Calculated properties

According to HSE06 ΔSCF, an O atom (bonded to 3 Al at 1.76 to 1.92 Å; 2.5 Å from the defect's centre; 3.7 Å into the amorphous Al2O3 from the other interface) at interstitial H (charge -1; 5.4 Å into the amorphous Al2O3 from the interface) in a stack of all-amorphous Al2O3-on-SiO2 stack (remark: atoms' shifts narrowly missed their lab check; one small model of the interface; includes a wider rearrangement of the stack; atoms move off their sites) has a change in the same atom's O 1s binding energy on introducing the defect of -1.40 eV.

At the r2SCAN ΔSCF level, a titanium–sodium defect pair (Ti_Mg–Na_Mg) in magnesia (MgO) (charge +1, atom: O with 1 Ti at 1.93 Å, 4 Mg at 2.06 to 2.31 Å and 1 Na at 2.24 Å, 1.9 Å from the defect) (remark: such values missed their lab check) shows an O 1s core-level shift (CLS) referenced to the ideal bulk crystal of 0.79 eV, an initial-state O 1s binding-energy shift with respect to the pristine crystal of 1.31 eV and a screening contribution to the O 1s binding-energy shift with respect to the pristine crystal of -0.52 eV.

At the HSE06 ΔSCF on r2SCAN geometries level, an O atom (neighbours Ga at 1.91 Å (which has 4 O), Ga at 2.04 Å (5 O), In at 2.20 Å (6 O); 3.63 Å from the defect) at interstitial H (charge -1; as H on metal; nearest metals Ga at 1.7 Å, In at 2.1 Å, Ga at 2.5 Å, Ga at 3.1 Å and Ga at 3.4 Å) in amorphous In-Ga oxide (In:Ga = 1:2) (remark: not checked against measurements; a learned potential made the glass; usually not the lowest form at this charge; without the cell's charged background, about 0.2 eV higher per unit of positive charge) shows an O 1s core-level binding energy shift relative to the O average in the defect-free film of -0.88 eV.

According to PBEsol ΔSCF on r2SCAN geometries, a silicon–lanthanum defect pair (Si_Hf–La_Hf) in monoclinic hafnia (charge -1, atom: O with 1 Si at 1.67 Å, 1 Hf at 2.13 Å and 1 La at 2.38 Å, 1.7 Å from the defect) (remark: such values missed their lab check) has an O 1s binding energy shift with respect to the corresponding site in the pristine bulk of 0.43 eV and an O 1s core-level binding energy shift relative to the average over O sites in the perfect crystal of 0.19 eV.

According to r2SCAN ΔSCF, an O atom (neighbours Ga at 1.82 Å (which has 4 O), Ga at 1.86 Å (4 O), In at 2.23 Å (6 O)) in amorphous In-Ga-O with In:Ga = 1:5 (defect-free, quenched sample 3) (remark: not checked against measurements; a learned potential made the glass) has an O 1s core-level binding energy shift relative to the O average in the defect-free film of 0.11 eV.

According to HSE06 ΔSCF on r2SCAN geometries, a hydrogen–magnesium defect pair (H_i–Mg_Al) in rhombohedral LAO (R-3c) (charge 0, atom: O with 1 H at 0.99 Å, 1 Al at 1.90 Å, 1 Mg at 2.10 Å and 4 La at 2.56 to 2.98 Å, 1.0 Å from the defect) (remark: such values missed their lab check) has an O 1s core-level shift (CLS) referenced to the ideal bulk crystal of 2.19 eV.

At the PBEsol ΔSCF on r2SCAN geometries level, a substitutional vanadium impurity at the lanthanum site in A-type lanthana (charge +2, atom: O with 1 V at 1.72 Å and 3 La at 2.68 to 2.95 Å, 1.7 Å from the defect) (remark: such values missed their lab check) shows an O 1s binding energy shift with respect to the corresponding site in the pristine bulk of 1.53 eV and an O 1s core-level binding energy shift relative to the average over O sites in the perfect crystal of 1.66 eV.

According to HSE06 ΔSCF on r2SCAN geometries, an O atom (of a hydroxyl; neighbours Ga at 1.86 Å (which has 4 O), Ga at 1.95 Å (5 O); H at 1.009 Å; 1.01 Å from the defect) at an O vacancy holding two H (charge +2; as one H on metal and a hydroxyl; the missing O was bonded to 3 Ga; nearest metals Ga at 1.7 Å, Ga at 2.1 Å, Ga at 2.9 Å, Ga at 3.3 Å and Ga at 3.4 Å) in a-Ga2O3 (remark: a learned potential made the glass; without the cell's charged background, about 0.2 eV higher per unit of positive charge) has an O 1s core-level binding energy shift relative to the O average in the defect-free film of 1.43 eV.

At the r2SCAN ΔSCF level, an O atom (neighbours Ga at 2.04 Å (which has 5 O), In at 2.21 Å (6 O), In at 2.27 Å (6 O), In at 2.29 Å (6 O)) in amorphous In-Ga-Zn oxide (In:Ga:Zn = 2:1:2) (defect-free, quenched sample 7) (remark: not checked against measurements; a learned potential made the glass) shows an O 1s core-level binding energy shift relative to the O average in the defect-free film of -0.56 eV.

According to LAK ΔSCF on r2SCAN geometries, an O atom (neighbours Ga at 1.94 Å (which has 3 O), Zn at 1.99 Å (4 O), In at 2.12 Å (5 O), In at 2.38 Å (4 O); 2.15 Å from the defect) at an O vacancy holding one H (charge -1; as H on metal; the missing O was bonded to 2 In and 1 Ga; nearest metals In at 1.6 Å, Ga at 2.4 Å, In at 2.4 Å, Ga at 2.8 Å and Zn at 3.1 Å) in amorphous oxide with a metal composition of In:Ga:Zn = 2:3:1 (remark: not checked against measurements; a learned potential made the glass; metals trap two of the electrons, and in HSE06 such forms are almost never as stable as charge +1; without the cell's charged background, about 0.2 eV higher per unit of positive charge) has an O 1s core-level binding energy shift relative to the O average in the defect-free film of 0.01 eV.

At the HSE06 ΔSCF level, an O atom (bonded to 3 Hf at 2.10 to 2.13 Å; 4.4 Å from the defect's centre; 4.4 Å into the amorphous HfO2 from the interface) at interstitial O (charge -2; 5.8 Å into the amorphous HfO2 from the interface) in a stack of amorphous HfO2 on amorphous InGaZnO4 (remark: atoms' shifts narrowly missed their lab check; one small model of the interface; includes a wider rearrangement of the stack; atoms move off their sites) shows a core-level shift (CLS) of O 1s from its mean binding energy inside the pristine (defect-free) amorphous HfO2 of 0.14 eV.

According to r2SCAN ΔSCF, an O atom (neighbours Zn at 2.03 Å (which has 5 O), In at 2.08 Å (6 O), Zn at 2.08 Å (4 O), In at 2.10 Å (4 O); 3.17 Å from the defect) at an O vacancy holding one H (charge -1; as H on metal; the missing O was bonded to 1 In, 1 Ga and 1 Zn; nearest metals Ga at 1.5 Å, In at 1.9 Å, Zn at 2.4 Å, Ga at 3.4 Å and Ga at 3.6 Å) in amorphous oxide with a metal composition of In:Ga:Zn = 2:1:1 (remark: not checked against measurements; a learned potential made the glass; it may ionize in a larger cell; metals trap two of the electrons, and in HSE06 such forms are almost never as stable as charge +1; without the cell's charged background, about 0.2 eV higher per unit of positive charge) has an O 1s core-level binding energy shift relative to the O average in the defect-free film of 0.17 eV.

At the HSE06 ΔSCF on r2SCAN+rVV10 geometries level, an O atom (bonded to H and C; accepting an H bond from O, donating 2 H bonds to O) of intact adsorbed 2,2,6,6-tetramethyl-3,5-heptanedione (enol) on amorphous Al2O3 with a surface OH density of 7.2 nm⁻² (coverage 0.45 per nm²) (remark: not checked against measurements; one small patch, and a learned potential made the glass; the surface is metastable, as it has a lower form) shows a core-level O 1s binding-energy shift (relative to O bonded to H and C in gaseous Hthd) of 0.62 eV.

According to HSE06 ΔSCF on r2SCAN geometries, an O atom (neighbours Ga at 1.84 Å (which has 4 O), In at 2.12 Å (5 O), In at 2.21 Å (6 O); 2.47 Å from the defect) at an O vacancy (charge 0; the missing O was bonded to 2 In and 2 Ga; nearest metals Ga at 1.7 Å, Ga at 1.8 Å, In at 2.0 Å, In at 2.4 Å and In at 3.5 Å) in amorphous oxide with a metal composition of In:Ga:Zn = 3:2:1 (remark: not checked against measurements; a learned potential made the glass; includes a lasting rearrangement of the glass) has an O 1s core-level binding energy shift relative to the O average in the defect-free film of 0.44 eV.

At the PBEsol ΔSCF on r2SCAN+rVV10 geometries level, an O atom (in Br2HOTi; bonded to H and Ti, and to Ti of the surface) of the adsorbed product of the step O-TiBr3* + H2O → O-TiBr2(OH)* + HBr (earlier: TiBr4 binds at O-H and loses Br as HBr) on hydroxylated (001) face of anatase-phase TiO2 bearing 4.7 terminal OH groups per square nanometer (coverage 0.78 per nm²) (remark: not checked against measurements; the real surface's full reconstruction is left out; the product may have lower forms) shows an O 1s BE shift from O with 2 bonded H neighbors in H2O vapor of -2.66 eV.

At the LAK ΔSCF on r2SCAN geometries level, an O atom (of a hydroxyl; neighbours Ga at 1.93 Å (which has 4 O), Zn at 2.08 Å (5 O), In at 2.22 Å (6 O); H at 1.015 Å; 1.01 Å from the defect) at interstitial H (charge -1; as a hydroxyl; nearest metals Ga at 2.4 Å, Zn at 2.5 Å, In at 2.6 Å, In at 2.8 Å and In at 2.9 Å) in amorphous oxide with a metal composition of In:Ga:Zn = 3:1:1 (remark: a learned potential made the glass; it may ionize in a larger cell; metals trap two of the electrons, and in HSE06 such forms are almost never as stable as charge +1; includes a lasting rearrangement of the glass; without the cell's charged background, about 0.2 eV higher per unit of positive charge) shows an O 1s core-level binding energy shift relative to the O average in the defect-free film of 2.12 eV.